Simulation summary

TmGaTe2 (R-3m, #166) by r2SCAN+rVV10 → formation energy -1.03 eV per atom